Simulation summary

Crystal & Case & Functional & Remark & Result \\
\hline
clean α-Al2O3(0001) surface & ordered monolayer of the alcohol C8H18O (R-OH → RO* + H*, R = octyl, H* on a surface anion), Γ = 3.41 molecules nm⁻², 2/cell & optB88-vdW on rev-vdW-DF2 geometries & not checked against measurements; protons moved, so the layer isn't quite the equation's product; a surface atom has sunk, which raises the work function, and another form may be as low & reaction energy per molecule relative to the uncoated surface and gas-phase molecules (negative = favorable) -2.61 eV \\
bare Cu(111) & ordered monolayer of the carboxylic acid C13H10O2 (R-COOH → RCOO* + ½ H2, R = biphenyl-4-yl), 5.21 molecules per nm², 2 per cell & optB88-vdW on rev-vdW-DF2 geometries & not checked against measurements & reaction energy per molecule relative to the uncoated surface and gas-phase molecules (negative = favorable) -1.52 eV \\
pristine TiN(100) & ordered monolayer of the carboxylic acid C9H18O2 (R-COOH → RCOO* + ½ H2, R = octyl), Γ = 3.74 molecules nm⁻², 1/cell & BEEF-vdW on rev-vdW-DF2 geometries & not checked against measurements & reaction energy per molecule relative to the uncoated surface and gas-phase molecules (negative = favorable) -2.63 eV; WF of the uncoated surface 3.15 eV \\
Ru(0001) (clean surface) & ordered monolayer of the alcohol C18H38O (R-OH → RO* + ½ H2, R = octadecyl), Γ = 4.54 molecules nm⁻², 2/cell & optB88-vdW on rev-vdW-DF2 geometries & not checked against measurements & reaction energy per molecule relative to the uncoated surface and gas-phase molecules (negative = favorable) -2.85 eV \\
Mo(110) (clean surface) & ordered monolayer of the phosphonic acid C8H19O3P (R-PO(OH)2 → RPO3* + H2, R = octyl), Γ = 4.77 molecules nm⁻², 1/cell & rev-vdW-DF2 & not checked against measurements & reaction energy per molecule relative to the uncoated surface and gas-phase molecules (negative = favorable) -3.77 eV; reaction energy per unit area relative to the uncoated surface and gas-phase molecules (negative = favorable) -18.0 eV/nm²; WF of the uncoated surface 4.83 eV \\
pristine Cu2O(111) & ordered monolayer of the sulfonic acid C12H26O3S (R-SO3H → RSO3* + H*, R = dodecyl, H* on a surface anion), Γ = 3.23 molecules nm⁻², 1/cell & optB88-vdW on rev-vdW-DF2 geometries & not checked against measurements; a non-stoichiometric surface may be more stable; includes a rearrangement of the surface & reaction energy per molecule relative to the uncoated surface and gas-phase molecules (negative = favorable) -3.48 eV \\
unmodified HfO2(001) in the monoclinic phase & ordered monolayer of the carboxylic acid C11H5F17O2 (R-COOH → RCOO* + H*, R = 1H,1H,2H,2H-perfluorodecyl, H* on a surface anion), Γ = 1.9 molecules nm⁻², 1/cell & r²SCAN+rVV10 on rev-vdW-DF2 geometries & not checked against measurements; includes a rearrangement of the surface & reaction energy per molecule relative to the uncoated surface and gas-phase molecules (negative = favorable) -3.95 eV \\
(0001) face of α-quartz (SiO2) carrying 9.7 geminal silanol groups per square nanometre & ordered monolayer of the silanetriol C11H26O3Si (O-H* + R-Si(OH)3 → O-Si(OH)2R* + H2O, R = undecyl), Γ = 4.87 molecules nm⁻², 1/cell & rev-vdW-DF2 & not checked against measurements; the silanes aren't cross-linked; includes a rearrangement of the surface & reaction energy per molecule relative to the uncoated surface and gas-phase molecules (negative = favorable) -1.24 eV; reaction energy per unit area relative to the uncoated surface and gas-phase molecules (negative = favorable) -6.0 eV/nm² \\
Ge(100)-(2×1), with one H on each dimer atom & ordered monolayer of the alkene C20H40 (Ge-H* + R-CH=CH2 → Ge-CH2CH2R*, R = octadecyl), 3.13 molecules per nm², 1 per cell & rev-vdW-DF2 & not checked against measurements & reaction energy per molecule relative to the uncoated surface and gas-phase molecules (negative = favorable) -2.85 eV; reaction energy per unit area relative to the uncoated surface and gas-phase molecules (negative = favorable) -8.9 eV/nm² \\
bare W(110) & ordered monolayer of the phosphonic acid C6H7O3P (R-PO(OH)2 → RPO3H* + ½ H2, R = phenyl), 4.04 molecules per nm², 2 per cell & optB88-vdW on rev-vdW-DF2 geometries & not checked against measurements & reaction energy per molecule relative to the uncoated surface and gas-phase molecules (negative = favorable) -3.25 eV \\
bare Co(0001) & ordered monolayer of the carboxylic acid C7H6O2 (R-COOH → RCOO* + ½ H2, R = phenyl), 3.81 molecules per nm², 2 per cell & rev-vdW-DF2 & not checked against measurements & reaction energy per molecule relative to the uncoated surface and gas-phase molecules (negative = favorable) -1.36 eV; reaction energy per unit area relative to the uncoated surface and gas-phase molecules (negative = favorable) -5.2 eV/nm²; WF of the uncoated surface 5.23 eV \\